PBEsol run on Si(110) slab with H atoms on the remaining surface sites, band of the symmetric C-H stretch of CH3 bonded to Si (one mode per cell) at the reacting site before the step SiH2CH3* → SiH* + CH4(g) (at two bonded surface atoms (Si-SiH2CH3 and Si-H)), cell area 1.3 nm² (remark: not checked against measurements) finished: IR band intensity per simulation cell (electric field along the surface normal) = 1.7 km/mol
PBEsol run on NH₂-functionalized (101) face of α-cristobalite SiO₂ (4.9 groups/nm²), band of the antisymmetric C-H stretch of CH3 bonded to N (the higher in wavenumber of 2 such; 2 modes per cell) at the reacting site after the step N-H* + Hf(NEtMe)4 → N-Hf(NEtMe)3* + HNEtMe, cell area 1.6 nm² (remark: not checked against measurements; one of several forms of this termination; the product may have lower forms) finished: IR band intensity per simulation cell (electric field along the surface normal) = 2.2 km/mol